Simulation summary

When Ti at the Al position next to Hf at the Al position in w-aluminum nitride (charge +1, spin 1/2, about Cs symmetry, nucleus: Al with 4 N at 1.87 to 1.91 Å, 2.96 Å from the atom with the most spin, mean of 2 alike) is calculated with PBEsol on HSE06 geometries (remark: the isotropic part lacks core polarization), the isotropic ²⁷Al hyperfine coupling a is 3.91 MHz and the axial ²⁷Al hyperfine coupling b (A∥ = a + 2b) is 0.52 MHz.
We ran r2SCAN on HSE06 geometries on N at the O position next to F at the O position in theta-aluminum oxide (charge +1, spin 1/2, on the O site with 3 Al at a mean 1.83 Å and the O site with 3 Al at a mean 1.79 Å, about C1 symmetry, nucleus: Al with 3 O at 1.75 to 1.79 Å and 1 N at 1.83 Å, 1.83 Å from the atom with the most spin) (remark: the isotropic part lacks core polarization) and found that its isotropic ²⁷Al hyperfine coupling a is -35.0 MHz and its axial ²⁷Al hyperfine coupling b (A∥ = a + 2b) is -0.65 MHz.